Calculated properties

r2SCAN predicts that AuSi in C2/m has a bulk resistivity times mean free path along the axis where the product is largest of 141 ×10⁻¹⁶ Ω m². r2SCAN predicts that SrCaPdAu in Amm2 has a bulk resistivity times mean free path along the axis where the product is largest of 29.9 ×10⁻¹⁶ Ω m². r2SCAN predicts that YScCu$_{2}$Ga$_{2}$ in P$\bar{3}$m1 has a bulk resistivity times mean free path along the axis where the product is largest of 18.2 ×10⁻¹⁶ Ω m². r2SCAN predicts that Ca$_{3}$Pd$_{2}$In$_{3}$Ge in P$\bar{6}$2m has a bulk resistivity times mean free path along the axis where the product is largest of 25.4 ×10⁻¹⁶ Ω m². r2SCAN gives TiNi$_{15}$Sn$_{4}$ in P4/mmm a bulk resistivity times mean free path along the axis where the product is largest of 40.1 ×10⁻¹⁶ Ω m². r2SCAN gives In$_{12}$Sn$_{3}$Bi in P4/mmm a bulk resistivity times mean free path along the axis where the product is largest of 14.8 ×10⁻¹⁶ Ω m². r2SCAN gives La$_{2}$Au$_{3}$Zn$_{4}$Ge in P$\bar{4}$m2 a bulk resistivity times mean free path along the axis where the product is largest of 39.7 ×10⁻¹⁶ Ω m². r2SCAN predicts that Mg$_{6}$AlSn in Amm2 has a bulk resistivity times mean free path along the axis where the product is largest of 14.0 ×10⁻¹⁶ Ω m². r2SCAN predicts that YRuPtGe$_{2}$ in I$\bar{4}$m2 has a bulk resistivity times mean free path along the axis where the product is largest of 22.6 ×10⁻¹⁶ Ω m². r2SCAN gives Eu2SiN3 in Cmce a bulk resistivity times mean free path along the axis where the product is largest of 80.4 ×10⁻¹⁶ Ω m² and a spin polarization of the current of 100 %. r2SCAN+rVV10 predicts that Ag$_{3}$SiSe$_{4}$ in I$\bar{4}$2m has a bulk resistivity times mean free path along the axis where the product is largest of 29.0 ×10⁻¹⁶ Ω m². r2SCAN predicts that SrPt$_{5}$P$_{2}$ in Immm has a bulk resistivity times mean free path along the axis where the product is largest of 21.7 ×10⁻¹⁶ Ω m². r2SCAN predicts that CaY3 in R-3m has a bulk resistivity times mean free path along the axis where the product is largest of 33.5 ×10⁻¹⁶ Ω m². r2SCAN predicts that Cs$_{5}$Au$_{2}$Po in I4/mcm has a bulk resistivity times mean free path along the axis where the product is largest of 87.9 ×10⁻¹⁶ Ω m². r2SCAN predicts that NiRhIr$_{2}$ in C2/m has a bulk resistivity times mean free path along the axis where the product is largest of 8.29 ×10⁻¹⁶ Ω m² and a spin polarization of the current of -7 %. r2SCAN predicts that Ce$_{2}$Ni$_{2}$Sn in Immm has a bulk resistivity times mean free path along the axis where the product is largest of 23.9 ×10⁻¹⁶ Ω m² and a spin polarization of the current of 4 %. r2SCAN gives Sr2Mg2In3 in Cmcm a bulk resistivity times mean free path along the axis where the product is largest of 31.8 ×10⁻¹⁶ Ω m². r2SCAN predicts that Sc$_{5}$FeCu$_{4}$ in P4/mmm has a bulk resistivity times mean free path along the axis where the product is largest of 15.2 ×10⁻¹⁶ Ω m² and a spin polarization of the current of 24 %. r2SCAN predicts that Y$_{7}$Rh$_{2}$S$_{2}$ in Imm2 has a bulk resistivity times mean free path along the axis where the product is largest of 111 ×10⁻¹⁶ Ω m². r2SCAN predicts that NiPaU$_{2}$S$_{5}$ in Cmc2$_{1}$ has a bulk resistivity times mean free path along the axis where the product is largest of 445 ×10⁻¹⁶ Ω m² and a spin polarization of the current of -49 %. r2SCAN predicts that Sc$_{2}$SbP in R$\bar{3}$m has a bulk resistivity times mean free path along the axis where the product is largest of 44.1 ×10⁻¹⁶ Ω m². r2SCAN predicts that Sc$_{2}$IrPdAl$_{4}$ in Amm2 has a bulk resistivity times mean free path along the axis where the product is largest of 17.9 ×10⁻¹⁶ Ω m². r2SCAN+rVV10 gives Ba2MgGa in R3m a bulk resistivity times mean free path along the axis where the product is largest of 410 ×10⁻¹⁶ Ω m². r2SCAN predicts that LaMg$_{6}$Ni$_{6}$ in Immm has a bulk resistivity times mean free path along the axis where the product is largest of 26.5 ×10⁻¹⁶ Ω m².